DFT-PBEsol gives cubic Mo6GaSb in Pm-3, No. 200 a resistivity ρ at 300 K of 16 micro-ohm cm.

hybrid DFT (HSE06) predicts that orthorhombic Co2NbSi2 in Fmmm, No. 69 has a volume per atom of 12 Å3/atom.

BLYP gives cubic CaMgLa2 in Fm-3m, No. 225 (remark: without LO-TO splitting) an ω_max(Γ) of 164 1/cm.

bond-order (force field) gives SC16 gallium(III) arsenide an E − EZB of 200.1 meV per atom.

DFT-PBEsol predicts that hexagonal NbNi2Al in P63/mmc, No. 194 (remark: doubtful) has a resistivity ρ at 300 K of 62 micro-ohm cm.

rVV10 predicts that rhombohedral Sc2Co3Ga in R-3m, No. 166 (at 5 GPa) has a density of states N(E) averaged over approximately EF ± 0.2 eV of 1.213 states/eV per atom.

DFT-PBEsol gives hexagonal CsCdP in P-6m2, No. 187 an elastic stiffness coefficient c33 of 43.46 GPa, an elastic stiffness coefficient c44 of 12.25 GPa, a Poisson's ratio νH in the Hill approximation of 0.249, a polycrystalline longitudinal sound velocity of 3.430 km/s, a transverse elastic wave velocity in the polycrystal of 1.982 km/s and a Debye temperature from elastic constants of 207.4 K.

hybrid DFT (HSE06) gives rhombohedral InAu2Sb in R-3m, No. 166 (+2.4% uniaxial strain along [1-100], other dimensions held) (remark: without LO-TO splitting) an ω_max(Γ) of 111 1/cm.

DFT-PBEsol predicts that CdAsO2Cl in P21/m has a volume per atom of 17 Å3/atom.

DFT (LDA) predicts that tetragonal BaMn2Sb2 in I4/mmm, No. 139 (remark: not the ground state) has a total magnetic moment per atom of 1.3 μB per atom.

DFT (r2SCAN) gives MgCd2ZnO4 in P3m1 a volume per atom of 14 Å3/atom.

hybrid DFT (HSE06) gives monoclinic Ga2Al3P5 in Cm, No. 8 (on the lattice of Ga2Al3As5) a computed bandgap of 2.5 eV.

MACE-MPA-0 (machine-learned potential) gives La3Y3Hg3Mg2Al in Imm2 a lowest zone-center optical phonon frequency (negative if imaginary) of 31.33 1/cm.

DFT (r2SCAN) gives tetragonal Hf2TiRh in P4/mmm, No. 123 (remark: without LO-TO splitting) an ω_max(Γ) of 236 1/cm.

hybrid DFT (HSE06) predicts that tetragonal HfTiGe in I4/mmm, No. 139 has a bulk modulus B of 143 GPa.

DFT (r2SCAN) gives rhombohedral CsTlI2 in R3m, No. 160 a static k value of 9.